Task: estimate the r²SCAN+rVV10 result for a capacitor stack at 0 V (film: wurtzite Ga$_{0.67}$Sc$_{0.33}$N (0001), both electrodes: Ti (0001)) (8 cation planes thick, ordered alloy with zigzag chains of the rarer cation, hcp Ti strained to fit the film, single domain, at the interface that the polarization points toward) (remark: not checked against measurements; an electrode reconstructed; an interface reacted; the film reconstructed here).
Answer: number of contacts from film Sc to electrode Ti, normalized by interface area 24.7 per nm², length of the shortest contact between scandium in the film and titanium in the electrode 2.89 Å and interatomic distance averaged over Sc(film)···Ti(electrode) contacts 3.17 Å

Q: What does r²SCAN+rVV10 give for interstitial C at the coincidence interface of C54 TiSi2(001) with two sheets of graphene (one solute atom per 0.59 nm², matched at 1:4 surface cells, rotated by 0.1°, graphene strained by -2.8% and -3.4%, with a the shortest axis and c the longest) (remark: the same calculation in r2SCAN missed its lab check; an idealized interface, with no sites tried inside the graphene; may not be fully relaxed)?
A: The Rice-Wang strengthening energy per solute atom (positive = strengthening, negative = embrittling), solute remaining on the TiSi$_{2}$ surface is -0.28 eV and the change in work of separation per unit area, solute on the TiSi$_{2}$ fracture surface is -0.08 J/m².

Task: estimate the PBE0-D3(BJ)//ωB97X-D3(BJ) result for gaseous GeMe2(SiH3) (name: dimethyl(silyl)germanium) (remark: not checked against measurements).
Answer: IP_vert 7.33 eV, adiabatic ionisation energy 6.51 eV, vertical electron affinity (VEA) 0.78 eV, AEA 1.54 eV and E(neutral) − E(anion) at the anion's equilibrium geometry 2.13 eV

Task: estimate the r²SCAN+rVV10 result for tetragonal (P42/nmc) HfO2 with Si on 12.5% of the cation sites, with the dopants clustered on neighbouring sites (stress-free, Hf28Si4O64 cell) (remark: this method missed its lab check; the monoclinic phase is strongly distorted; the tetragonal cell is distorted, and is tetragonal only on average).
Answer: energy relative to the monoclinic phase -2.2 meV per formula unit

Q: What does DD-PBE0 on HSE06 geometries give for Pt on Zn's site in wurtzite ZnO (P63mc) (charge +1, spin 1/2, about Cs symmetry, nucleus: Zn with 4 O at 1.96 to 1.97 Å, 3.51 Å from the atom with the most spin, mean of 2 alike) (remark: the isotropic part lacks core polarization)?
A: The a$_{iso}$(⁶⁷Zn) is -1.10 MHz and the ⁶⁷Zn anisotropic hyperfine constant b (A∥ = a + 2b) is 0.70 MHz.

Task: estimate the r²SCAN-D4//ωB97X-D3(BJ) result for dissociative ionization of gas-phase CrO$_{2}$Br$_{2}$ by electron impact to give CrO$_{2}$Br⁺ + Br + 2e⁻ (remark: not checked against measurements; a ground state's spin is unsure).
Answer: E$_{th}$ (thermochemical, 0 K) 12.98 eV

Task: estimate the r2SCAN meta-GGA result for the Σ51 (117)[1-10] symmetric tilt grain boundary in rock-salt ZrN (remark: not checked against measurements).
Answer: specific grain boundary energy 2.27 J/m² and areal excess volume 0.86 Å

Task: estimate the HSE06-D3(BJ)//r²SCAN+rVV10 result for the reaction O-H* + HfCp(NMe2)3 → O-Hf(NMe2)3* + CpH (HfCp(NMe2)3 = (cyclopentadienyl)tris(dimethylamido)hafnium) on β-Si$_{3}$N$_{4}$(0001) with mixed OH/NH termination (6.0 and 6.0 groups per nm², respectively) (1.50 nm² surface unit cell) (remark: not checked against measurements; the slab has a lower form).
Answer: overall energy change of reaction from isolated reactants to isolated products -0.87 eV

Q: What does r²SCAN-D4//ωB97X-D3(BJ) give for the gas-phase reaction Ru(chd)(CO)2 + SiF(OH)(OSiH3)2 → RuH(OSiF(OSiH3)2)(chd)(CO)2 (second reactant: a molecular model of a silanol beside a fluoride; surface modeled: silica; chd: 1,3-cyclohexadiene) (remark: not checked against measurements; the path may end in a higher isomer of the product)?
A: The H(products) − H(reactants) at 298 K is -42.7 kJ/mol.

Task: estimate the B3LYP-D4/C-PCM result for the second transition state in the aqueous cleavage of the Si-C bond of Si(OSiH3)2(OH)-CH3 (a cluster model of a low-k organosilicate) by F⁻ (3 further explicit waters, etchant at 1 mol/L, associative path; at this point: Si-C breaks and H transfer).
Answer: Si–C distance to the leaving group 2.531 Å and absolute value of the imaginary frequency 1043 cm⁻¹

Q: What does DD-r²SCAN give for a substitutional boron dopant next to a substitutional zinc dopant in diamond cubic Si (total magnetic moment 0 μB for q = -1 and 1 μB for q = -2) (remark: the pair isn't bound at some charges)?
A: The configuration-coordinate difference ΔQ between the q = -1 and q = -2 equilibrium geometries is 3.50 amu^½ Å and the largest atomic displacement between the -1 and -2 charge states is 0.40 Å.

Q: What does RPBE ΔSCF on r²SCAN+rVV10 geometries give for a C atom (in C11H22HfN3; bonded to 3 H and N; one of 6 alike) of reacted HfCp(NMe2)3 (split into C11H22HfN3 (on Al and Ru) and H (on Ru)) on clean RuAl(110) surface (θ = 1.00 nm⁻²) (remark: not checked against measurements; other products may be lower)?
A: The C 1s core-level shift relative to C bonded to 3 H and N in gas-phase HfCp(NMe2)3, with the work function of the adsorbate-free surface added is -0.87 eV.

Q: What does r²SCAN-D4/SMD//B3LYP-D4 give for the aqueous cleavage of the Si-O bond of SiF2-O in the ring SiF2O(SiH2O)3 (a cluster model of SiO2) by HF2⁻ (3 further explicit waters, etchant at 1 mol/L, associative path) (remark: this method missed its lab check; the change with temperature is unreliable)?
A: The per-bond log10 TST rate (rate in s⁻¹) for 1 M etchant at T = 80 °C is 8.4.

Q: What does harmonic transition-state theory on rev-vdW-DF2 give for the dissociation step *CHCCCHCHC → *CHCHCCCH + *C on the (111) facet of NiSi terminated by both Ni and Si (remark: this method missed its lab check on barriers)?
A: The log10 of the forward rate constant in s⁻¹ at 200 °C is -0.4, the log10 of the forward rate constant in s⁻¹ at 300 °C is 2.0 and the log10 of the forward rate constant in s⁻¹ at 400 °C is 3.7.

Q: What does r2SCAN meta-GGA give for famatinite (Cu$_{3}$SbS$_{4}$) (r2SCAN lattice parameters and atomic positions) (remark: it has a gap, or nearly one, in some functional, so may be no metal)?
A: The ρ₀λ product along a (constant mean free path approximation) is 120 ×10⁻¹⁶ Ω m², the ρ₀λ product along c (constant mean free path approximation) is 147 ×10⁻¹⁶ Ω m² and the ρλ product (constant mean free path, from the direction-averaged conductivity) is 128 ×10⁻¹⁶ Ω m².

Task: estimate the PBE0-D3(BJ)//ωB97X-D3(BJ) result for the gas-phase dissociative ionization e⁻ + AlCl(NMe3) → Al(NMe3)⁺ + Cl + 2 e⁻ (remark: not checked against measurements).
Answer: E$_{th}$ (thermochemical, 0 K) 9.79 eV

Task: estimate the r2SCAN meta-GGA result for an In atom (neighbours O at 2.10, 2.11, 2.12, 2.14 and 2.23 Å; nearest metal Ga at 2.94 Å; 2.54 Å from the defect) at an O vacancy (charge +1; the missing O was bonded to 2 In, 1 Ga and 1 Zn; nearest metals Ga at 1.7 Å, Zn at 2.0 Å, In at 2.5 Å, In at 2.9 Å and Ga at 3.2 Å) in amorphous InGaZnO4 of low density (5.53 g/cm³) (remark: a learned potential made the glass; this form is never the stable one in HSE06).
Answer: s contribution to the local spin moment in the PAW sphere 0.003 electrons, on-site p spin magnetisation within the PAW radius 0.002 electrons and local d spin magnetization in the PAW sphere 0.004 electrons

Q: What does r²SCAN+rVV10 give for an isolated slab with 5 metal-atom layers built from bulk P21/c Hf$_{0.5}$Zr$_{0.5}$O$_{2}$ in the (111) orientation (Hf and Zr alternating plane by plane, 4 surface O swapped one-for-one for NH on each side of a cell of area 49 Å²) (remark: the same calculation in HSE06 missed its lab check; sensitive to the arrangement of H; the k-mesh can miss a band edge)?
A: The IE from the bulk valence band edge (higher-E$_{vac}$ face) is 5.66 eV and the IE from the bulk valence band edge (lower-E$_{vac}$ face) is 5.63 eV.

Q: What does DFT (PBEsol) give for the band of the antisymmetric Si-O stretch of O bonded to two Si (the higher in wavenumber of 2 such; one mode per cell) at the reacting site after the step O-H* + O-SiCl3* → (O)2SiCl2* + HCl (earlier: SiCl4 binds at O-H and loses Cl as HCl) on amorphous SiO2 with 4.1 OH per nm² (1.5 nm² cell) (remark: such values missed their lab check in r2SCAN+rVV10; one small patch, and a learned potential made the glass; the product may have lower forms)?
A: The harmonic vibrational frequency is 1022 cm⁻¹.

Task: estimate the rev-vdW-DF2 result for HCN/PtSi(011), Si-terminated, axes b < a < c.
Answer: closest C(ads)–Si(surf) contact 2.02 Å, closest N(ads)–Si(surf) contact 1.81 Å, C–H bond length in the adsorbate 1.10 Å and C–N bond length in the adsorbate 1.28 Å

Task: estimate the HSE06 hybrid DFT result for an adatom of Bi on free-standing monolayer phosphorene (remark: a charge is only barely stable; such values missed their lab check).
Answer: (-/0) level relative to the valence band maximum 1.57 eV, (-/0) level's depth below the conduction band minimum 0.03 eV and Fermi-level position of the 0/-1 charge-state transition, with the vacuum level as zero -3.89 eV

Task: estimate the rev-vdW-DF2//r²SCAN+rVV10 result for (cyclopentadienyl)tris(dimethylamido)hafnium adsorbed on a full inhibitor layer of (dimethylamino)trimethylsilane (bound by SiMe3(NMe2) + H* → SiC3H9* + C2H7N; 2.5 per nm²), less one molecule per cell, on a-HfO$_{2}$ slab with 6.7 surface OH per nm² (1.19 nm² surface unit cell) (remark: not checked against measurements; one patch of a glass that a learned potential made).
Answer: energy of molecular adsorption, with negative values meaning bound -0.96 eV

Q: What does ωB97M-V//ωB97X-D3(BJ) give for gaseous SnEtCl2 (name: dichloro(ethyl)tin)?
A: The weight of Sn-centered 5p orbitals in the vertical-ionization hole orbital is 36 %, the weight of Cl-centered 3p orbitals in the vertical-ionization hole orbital is 20 %, the weight of Sn-centered 5s orbitals in the vertical-ionization hole orbital is 19 %, the weight of C-centered 2p orbitals in the vertical-ionization hole orbital is 17 % and the RMS radius of the vertically ionized orbital is 2.1 Å.

Q: What does r²SCAN-D4//ωB97X-D3(BJ) give for the gas-phase ion-pair formation e⁻ + MoBr(CO) → Mo(CO)⁺ + Br⁻ + e⁻ (remark: not checked against measurements)?
A: The E$_{th}$ (thermochemical, 0 K) is 7.53 eV.